First-principles data

Calculations on Sn2Sr (No. 212) with DFT-PBE yield an energy of formation of -0.38 eV/atom.
With revPBE, we obtain for Cu3AgCo2 (No. 6) a density of states within about 0.2 eV of the Fermi level of 0.752 states/eV per atom, a spin polarisation near the Fermi level of -59.72 % and a largest spin moment on one atom of 1.635 μB.
With DFT-PBE, we obtain for Ru5Nb2Ta2Ti (No. 123) ((001) biaxial strain, ε = +1.5%) a theoretical band gap of 0.00 eV.
With MACE-MPA-0 (machine-learned potential), we obtain for ordered CuTe0.5Se0.5 (No. 187) ((0001) biaxial strain, ε = -2%) (remark: doubtful: it relaxed to a cell whose proportions differ from the given one's by over 8%) a lowest optical phonon at the zone centre (negative if imaginary) of 75.72 cm⁻¹.